DFT results

| compound | system | functional | remark | E_f(Hf_Si) with respect to solid Hf and Si [eV] | E_segr from a like site at 5.0 Å depth to this site (negative if exothermic) [eV] |
|---|---|---|---|---|---|
| substitutional Hf at the Si site 0.7 Å below the Si/Ti-terminated TiSi(210) surface | unit-cell axes b < c < a | r2SCAN+rVV10 on rescaled rev-vdW-DF2 geometries | the same calculation in rev-vdW-DF2 missed its lab check on pure metals | 3.08 | -0.61 |